Simulation summary

1. Pt3S6Se2Ta (space group P2/m), -2% biaxial strain in the (100) plane: PBE+D3(BJ) length of lattice vector a 5.367 Å, lattice parameter b 3.491 Å, lattice constant c 11.96 Å, theoretical density 8.276 g/cm^3, ⟨d_NN⟩ 2.420 Å, minimum first-shell distance around Pt 2.368 Å